crystal, space group, case, theory, result
manganese tetraboride (MnB4), Immm, -, DFT-PBEsol, D(E) averaged from about 0.2 eV below to about 0.2 eV above E_F 0.161 states/eV per atom; DOS spin polarization near E_F -12.86 %; highest spin moment of any atom 0.516 Bohr magnetons
CoIrMnSn, F-43m, uniaxial strain ε = -1% along [110], DFT-PBEsol, "D(E) averaged from about 0.2 eV below to about 0.2 eV above E_F 0.271 states/eV per atom; mean carrier speed at the Fermi energy 6.029 10⁵ m/s; DOS spin polarization near E_F 88.14 %; highest spin moment of any atom 3.403 Bohr magnetons; ΔE vs. the undeformed cell 0.844 meV/atom; σ (uniaxial, tension positive) -1.870 GPa"